Hf3VRu2 [P4/mmm] was studied in r²SCAN, where its free-carrier plasma frequency equals 2.82 eV, its root-mean-square Fermi velocity equals 4.94 ×10⁵ m/s, its ρλ equals 33.0 ×10⁻¹⁶ Ω m², its smallest principal plasma frequency equals 2.58 eV, its max. plasma freq. equals 2.93 eV and its product of resistivity and electron mean free path along the most favourable axis equals 30.7 ×10⁻¹⁶ Ω m². BeSnSb2 [I-42d] was studied in GW (G0W0@HSE06), where its calculated minimum direct band gap equals 0.99 eV, its Z_VBM equals 0.79 and its quasiparticle renormalization factor Z at the CBM equals 0.79.